Simulation summary

Crystal; Space group; Functional; Result
In₄GaAs₃Sb₂; Imm2, no. 44; PET-OMat-S (machine-learned potential); lowest zone-center optical phonon frequency (negative if imaginary) -96.87 cm-1
Heusler VCo₂Si; -; WC; net magnetization 0.7 μB/atom